DFT results

cubic Zr$_3$Ir [Pm-3n]
functional: HSE06
remark: doubtful: it includes the strain energy of another functional's geometry
formation energy from the elements: -0.47 eV atom⁻¹

triclinic ZnGa$_2$SeTe$_3$ [P1]
functional: PET-OMat-S (machine-learned potential)
formation energy from the elements: -0.44 eV atom⁻¹